Simulation summary

According to rev-vdW-DF2, the AlH<sub>2</sub> adsorbate on the Al/Rh-terminated RhAl(110) facet has a shortest adsorbate-to-substrate Al–Rh bond distance of 2.41 Å, a shortest aluminum-aluminum bond from adsorbate to surface of 2.93 Å, a shortest adsorbate-to-substrate H–Rh bond distance of 1.65 Å and a largest Al-H bond length inside the adsorbate of 2.02 Å.